Computed values

NbNi$_{4}$Co in F$\bar{4}$3m, No. 216 by DFT (PBEsol) => density of electronic states g(E) within roughly 0.2 eV on either side of the Fermi level 0.863 states/eV per atom, spin polarisation of the electronic states near the Fermi level -38.91 %, G$_{Hill}$ 121.1 GPa, VRH-averaged elastic modulus E 310.0 GPa, C$_{11}$ 377.8 GPa, C$_{12}$ 163.4 GPa
SnIn4S7 in P-3m1 by HSE06 hybrid DFT => theoretical smallest direct gap 1.686 eV